- germanium, nearest-neighbor F_i–O_i pair, at the measured lattice, charge +1, Cs symmetry, atom: the defect's O, with 2 Ge as neighbours: r2SCAN meta-GGA Ge–O–Ge bond angle 115 degrees